Simulation summary

tetragonal SnBeAg2S4 [I-42m] / r²SCAN (remark: signs depend on the cell's orientation) / optical-phonon contribution to the Pockels tensor element r41: -2.39 pm/V / optical-phonon contribution to the Pockels tensor element r63: -1.28 pm/V
monoclinic KCs2BP2 [C2/m], for T = 300 K / r2SCAN+rVV10 / phonon frequency below which 50% of the heat is carried: 22 cm-1 / phonon frequency below which 90% of the heat is carried: 87 cm-1